DFT results

Formula	Space group	System	Method	Remark	Result	experiment
Ta2NbWS8	P3m1	Cl substituting for S (site 4 of 8), 1 in 32	PET-MAD-S 1.6 (machine-learned potential)	doubtful: it includes the strain energy of another functional's geometry	substitutional energy -0.57 eV	-
FeGe2	I4/mcm	-	PBEsol+DMFT	-	largest long-lived d-shell local moment in the paramagnetic state 0.918 μ_B; largest instantaneous d-electron local moment 1.890 μ_B	-
SrMg5Sn2O	Cm	-	MS-PBEl	doubtful: it includes the strain energy of another functional's geometry	mixing energy relative to Sr6Sn2O and Mg6Sn2O in the P-3m1 structure 54.72 meV atom⁻¹	-
Ag2SnTe3	Fdd2	(010) surface, 13.5 Å film	HISS	-	computed minimum direct band gap 1.190 eV	-
tetragonal MgAc2O4(100)	I4/mmm	film thickness 3.9 Å	r²SCAN+D4	-	VBM depth below vacuum 4.24 eV	-
monoclinic Sb8Te3	C2/m	neutral Sb interstitial (Sb(i)), periodic cell with 33 atoms	r²SCAN+D4	-	electronic DOS in a window of about ±0.4 eV centered on the Fermi energy 0.282 states/eV per atom	-
Heusler Co2MnGa	Fm-3m	Rh-on-Co substitution (Rh(Co)), on 1 of 16 sublattice sites	PBEsol	-	electronic DOS in a window of about ±0.4 eV centered on the Fermi energy 0.681 states/eV per atom; spin polarization near the Fermi level 60.01 %; total spin magnetic moment of the cell 32.6 μ_B; largest local magnetic moment (spin contribution) 2.698 μ_B	-
scheelite YLF	-	Sc-on-Y substitution (Sc(Y)), on 1 of 4 sublattice sites	r²SCAN0	-	computed maximum bandgap in the neighbourhood of the Fermi energy 10.19 eV; computed electronic gap between occupied and empty levels 10.19 eV	undoped LiYF4 (scheelite, I41/a): band gap = 10.0 eV